DFT results

## C₇H₆N₂ [#4], at 1.5 GPa
r2SCAN+D3(BJ) results
effective mass of electrons: 2.57 m_0

## PbCd2ZnSe4 [Cm], +0.8% biaxial strain in the (010) plane
B3LYP results
theoretical band gap: 1.2 eV

## defect chalcopyrite CoGa₂S₄, spins parallel
HSE06 results
maximum local spin moment: 2.472 μ_B

## ordered Mg₀.₂₅Hg₀.₇₅S [#215]
BLYP results
lowest ω_opt(Γ) (< 0 if imaginary): 24.73 cm⁻¹